YPdAl5 in P4/mmm, -1% uniaxial strain along [100] by r2SCAN -> volume 18.1 Å³ per atom
HfW2VO8 in C222, No. 21 by r2SCAN (remark: doubtful: a missing or small moment may come from starting with too little spin, or none) -> density of states within about 0.4 eV of the Fermi level 0.258 states/eV per atom
Mg2HfIn in P4/mmm, No. 123 by HSE06 -> elastic Debye temperature 321.1 K
N in Immm, No. 71, at 3 GPa by LDA -> mean electron mass 1.13 electron masses